crystal, symmetry, case, method, remark, result
TaW2Ge, Ama2, -, vdW-DF-cx, doubtful: it includes the strain energy of another functional's geometry, formation energy per atom 0.0 eV per atom
Al3CoAg2, No. 123, -, r2SCAN, -, ρ_calc 6.782 g/cm3; avg. NN distance rNN 2.624 Å; a-axis length 2.949 Å; c 10.01 Å; average of the 12 shortest interatomic distances from the Ag site 2.836 Å
ordered Ga0.5Al0.375In0.125As0.75P0.25, No. 8, -, r2SCAN, -, theoretical electronic band gap 1.3 eV
Tl4Ga4SeSTe6, Pm, -, BEEF-vdW, -, mean density of states in a window of roughly ±0.4 eV centred on EF 0.325 states/eV per atom
Ta2YLaO8, No. 3, -, HSE06, -, lowest photon energy hν with α ≥ 10 μm⁻¹ 6.071 eV; R at 589 nm 12.10 %; index of refraction at 589 nm 2.067; extinction coefficient k at 589 nm 0.000; index of refraction at 193 nm 2.955; extinction coefficient k at 193 nm 0.414
Fe4Pd3Ni, I4/mmm, +0.8% biaxial strain in the (001) plane, PBEsol, -, out-of-plane strain ε⊥ for the (001) orientation -0.805 %
PdUSb, No. 194, -, MACE-MPA-0 (machine-learned potential), -, lowest zone-center optical phonon frequency (negative if imaginary) -33.54 cm-1
AgCs2Br7, No. 139, -, MS1, -, electron band mass 0.43 m_0
Sn2PtSrGe, No. 107, at the lattice parameters of SrNiSn2Ge, r2SCAN, -, bulk modulus B 103 GPa
BaSr2CaMg4Co4Sn8, I4/mmm, on the lattice of BaSr2CaMg4Co4Ga8, PBEsol, -, mean density of states in a window of roughly ±0.4 eV centred on EF 0.469 states/eV per atom
HgAl4Sb4Te, R3m, -, r2SCAN, -, direction-averaged hole mass mh (harmonic mean) 0.206 m_0
BiScS3, No. 161, -, r2SCAN, -, mean atomic volume 24 Å^3/atom
VMo3Se4Te4, No. 6, -4.5% strain applied along the [010] axis, r2SCAN+rVV10, -, maximum distance from Te to its first-shell neighbors 2.742 Å; average lateral strain 1.151 %
Sn2BaO3, No. 15, -, mBEEF, doubtful, electron band mass 0.60 m_0
ordered RbO4I0.5Br0.5, No. 119, -, HSE06, -, theoretical electronic band gap 4.7 eV
BiInRb2I6, No. 225, -, GW (G0W0 from r2SCAN), -, theoretical electronic band gap 1.1 eV
Ga2Rh, No. 225, -, rSCAN, -, mean density of states in a window of roughly ±0.2 eV centred on EF 0.459 states/eV per atom; Fermi-surface average of vF 8.752 10⁵ m/s
Al3Se2S, P3m1, on the lattice of Ga3Se2S, HSE06+D3(BJ), "doubtful: a control may not isolate what it is meant to, or may not be quite as described", theoretical lowest direct band-gap energy E_dir 2.935 eV
Zn11Mn3, No. 71, "(001) biaxial strain, ε = -2%", r2SCAN, -, mean density of states in a window of roughly ±0.4 eV centred on EF 0.347 states/eV per atom; spin polarisation near the Fermi level -37.40 %; maximum spin magnetic moment on a single atom 3.839 μB
TlLi2AsS4, No. 121, "(100) biaxial strain, ε = +1%", r2SCAN, -, lowest photon energy hν with α ≥ 10 μm⁻¹ 3.189 eV; R at 589 nm 21.29 %; index of refraction at 589 nm 2.711; extinction coefficient k at 589 nm 0.074; index of refraction at 193 nm 2.246; extinction coefficient k at 193 nm 1.913
In2Au2Sb, No. 164, "(0001) biaxial strain, ε = -2%", SevenNet-0 (machine-learned potential), -, ΔE vs. the undeformed cell 2.457 meV/atom; direction-averaged in-plane stress σip (positive for tension) -0.771 GPa
C8H12O4, No. 2, -, rVV10, -, lowest zone-center optical phonon frequency (negative if imaginary) 84.79 cm-1
PbCd2ZnSe4, Cm, -, PBEsol, -, theoretical electronic band gap 0.5 eV
SnTi2Ca2O8, No. 12, +1.5% strain applied along the [001] axis, rigid-ion Morse (force field), -, ΔE vs. the undeformed cell 1.943 meV/atom; uniaxial stress (tension positive) 3.121 GPa